formula	symmetry	functional	remark	result
ScPt2	C2/m	r2SCAN meta-GGA	-	elastic constant (C44) 96.1 GPa; elastic constant (C55) 73.0 GPa; elastic constant (C66) 89.8 GPa; elastic constant (C15) 17.1 GPa; elastic constant (C25) -5.1 GPa; elastic constant (C35) -31.7 GPa
Li4FeN2	P-1	r2SCAN meta-GGA	-	elastic constant (C44) 44.8 GPa; elastic constant (C55) 27.5 GPa; elastic constant (C66) 19.7 GPa; elastic constant (C14) 3.6 GPa; elastic constant (C15) 1.9 GPa; elastic constant (C16) 0.7 GPa
Rh2MoAl	P4/mmm	r2SCAN meta-GGA	-	elastic constant (C11) 483 GPa; elastic constant (C12) 106 GPa; elastic constant (C13) 177 GPa; elastic constant (C33) 385 GPa; elastic constant (C44) 173 GPa; elastic constant (C66) 113 GPa
Pd6Ag2Sn	C2/m	r2SCAN meta-GGA	elastically unstable	elastic constant (C46) 41.5 GPa
Sn5Se4	P21/c	r2SCAN+rVV10	-	elastic constant (C44) 16.2 GPa; elastic constant (C55) 7.8 GPa; elastic constant (C66) 17.3 GPa; elastic constant (C15) 10.2 GPa; elastic constant (C25) 2.1 GPa; elastic constant (C35) -4.1 GPa
La2SiO4Se	Pbcm	r2SCAN meta-GGA	-	elastic constant (C44) 50.0 GPa; elastic constant (C55) 43.1 GPa; elastic constant (C66) 42.4 GPa
Y3MgC	Pm-3m	r2SCAN meta-GGA	-	elastic constant (C11) 141 GPa; elastic constant (C12) 35.0 GPa; elastic constant (C44) 49.1 GPa
Ca11Mn2N10	Cm	r2SCAN meta-GGA	-	elastic constant (C46) -6.4 GPa